{"formula": "amorphous HfO2 capacitor with TaN(001) electrodes and 4.8 excess O atoms per nm²", "case": "interstitial O (3.2 Å into the electrode from the electrode's outer plane; nearest its centre are O at 0.0 Å, Ta at 2.0 Å and Ta at 2.0 Å) in a stack", "xc": "PBEsol on r²SCAN geometries", "remark": "atoms' shifts narrowly missed their lab check; one small model of the interface; the stack has a lower, rebuilt form; includes a wider rearrangement of the stack", "change in Ta 4f binding energy on introducing the defect (initial-state model, single atom, lower in value of 2 kinds of site 2.0 Å from the defect centre) [eV]": 0.06, "mean initial-state Ta 4f core-level shift (CLS) in binding energy due to the defect for 2 atoms at 2.0 Å from its centre (higher in value of 2 inequivalent sets there) [eV]": 0.26, "initial-state Ta 4f binding energy shift due to the defect, for a single atom 2.1 Å from the defect centre [eV]": -0.59, "defect-induced N 1s XPS binding energy shift in the initial-state approximation, averaged over 2 atoms located 2.3 Å from the center of the defect [eV]": -1.10, "change in N 1s binding energy on introducing the defect (initial-state model, single atom, lower in value of 2 kinds of site 2.4 Å from the defect centre) [eV]": -1.01, "change in N 1s binding energy on introducing the defect (initial-state model, single atom, higher in value of 2 kinds of site 2.4 Å from the defect centre) [eV]": -0.63}